Computed values

compound & symmetry & functional & result \\
\hline
ordered SrGa$_{1.5}$Al$_{2.5}$ & Ibam & r2SCAN & 400–700 nm absorption cross section per volume of a sphere in water in the small-particle limit 9.3 μm²/μm³; 700–1350 nm absorption cross section per volume of a sphere in water in the small-particle limit 4.3 μm²/μm³ \\
LaAu$_{4}$As & F$\bar{4}$3m & r2SCAN & La 5d projected DOS at the Fermi level (states/eV per La atom) 0.076; La 4f projected DOS at the Fermi level (states/eV per La atom) 0.011; Au 5d projected DOS at the Fermi level (states/eV per Au atom) 0.007; As 4s projected DOS at the Fermi level (states/eV per As atom) 0.003; As 4p projected DOS at the Fermi level (states/eV per As atom) 0.095 \\
Ba$_{3}$Cu$_{2}$Ge$_{4}$ & C2/m & r2SCAN & minimum Cu–Ge interatomic distance 2.43 Å; minimum Ba–Cu interatomic distance 3.47 Å; minimum Ba–Ge interatomic distance 3.49 Å \\
Zr$_{2}$N$_{2}$Se & Immm & r2SCAN & hole effective mass along the b axis 0.48 m_e; a-axis hole effective mass 0.66 m_e; c-axis hole effective mass 1.7 m_e \\